DFT results

We ran DFT-PBEsol on WIr3O8 (R-3, no. 148) (-1.2% biaxial strain in the (0001) plane) and found that its a is 6.850 Å, its c-axis length is 8.591 Å, its calculated density is 12.68 g/cm^3, its average distance from each atom to its closest neighbor is 1.968 Å, its minimum first-shell distance around W is 1.960 Å and its first-shell W bond distance (max.) is 1.960 Å.

When antimony (Cmmm, no. 65) is calculated with PET-MAD-S 1.6 (machine-learned potential), the energy difference ΔE with respect to the I41/amd phase is -112.2 meV per atom.